Computed values

[DFT-r2SCAN] SrRu2P2 (I4/mmm): bulk modulus = 97 GPa
[r2SCAN+rVV10] Ce2CdN2Se2 (P4_2/nmc, no. 137): bulk modulus = 79 GPa
[DFT-r2SCAN] CaGaN (P4/nmm, no. 129): bulk modulus = 84 GPa
[DFT-r2SCAN] LaRh2Cu3 (P6/mmm, no. 191): bulk modulus = 135 GPa
[DFT-r2SCAN] Pt2CdZn3 (Cmmm): bulk modulus = 119 GPa
[DFT-PBE] BeBON (R3m, no. 160): bulk modulus = 280 GPa
[DFT-PBE] Er3Mg2 (I4/mmm, no. 139), non-spin-polarized: bulk modulus = 42 GPa
[r2SCAN+rVV10] RbFe2Te3 (Cmcm, no. 63): bulk modulus = 20 GPa
[DFT-r2SCAN] CaHgF4 (P4/mmm, no. 123): bulk modulus = 97 GPa
[r2SCAN+U] CeZnF6 (R-3, no. 148): bulk modulus = 11 GPa
[DFT-r2SCAN] Th2ReC3 (Immm, no. 71): bulk modulus = 187 GPa
[DFT-r2SCAN] Cr2CoB2 (Immm), no spin: bulk modulus = 316 GPa
[DFT-r2SCAN] GdCo4ZnSi3 (P4/mmm, no. 123): bulk modulus = 177 GPa
[DFT-r2SCAN] NaEuTa2O6 (Fm-3m): bulk modulus = 210 GPa
[DFT-PBE] lithium titanium disulfide (Fd-3m, no. 227): bulk modulus = 59 GPa
[DFT-r2SCAN] EuNbO3 (Pm-3m): bulk modulus = 193 GPa